The N self-interstitial in ScWN$_{3}$ [P2$_{1}$/m, #11] was studied in r2SCAN with HSE06 band edges (remark: further charges may be stable), where its (−1/−3) charge transition level above the VBM equals 2.46 eV and its (−1/−3) charge transition level below the CBM equals 0.12 eV.
An O vacancy in monoclinic BaSi$_{2}$O$_{5}$ (Wyckoff position 4e at (0, 0.77, 0.25)) was studied in HSE (remark: further charges may be stable), where its (+2/0) charge transition level above the VBM equals 3.75 eV and its (+2/0) charge transition level below the CBM equals 2.83 eV.
A C dopant on a P site in KZn₄P₃ [R3̄m] (3b site (0, 0, 0.5)) was studied in HSE, where its (0/−1) charge transition level above the VBM equals 0.01 eV and its (0/−1) charge transition level below the CBM equals 1.19 eV.
Within HSE, a N-on-In antisite in ordered In$_{0.5}$Al$_{0.5}$N [Pna2$_{1}$, #33] is found to have a (+2/0) charge transition level above the VBM of 1.18 eV, a (+2/0) charge transition level below the CBM of 1.59 eV, a (0/−1) charge transition level above the VBM of 2.53 eV and a (0/−1) charge transition level below the CBM of 0.25 eV.